Formula & System & Theory & Remark & Single stable charge state over the full range of E$_F$ in the Si gap [e] \\
\hline
regular Si-Si bond with added H and NH2 near the interface of nitrided SiO2 on Si(001) & 1.2 Å on the silicon side of interface no. 1 & DFT-HSE06 & one site in one model; shallow levels aren't counted; a lower structure may be missing & 0.00 \\
Si dangling bond (Si_3≡Si•) with added H near the HfSiO$_4$/Si(001) interface & 0.6 Å from the bottom HfSiO$_4$/Si(001) interface (interface 2), on the Si side & DFT-HSE06 & one site in one model; shallow levels aren't counted; a lower structure may be missing & 0.00 \\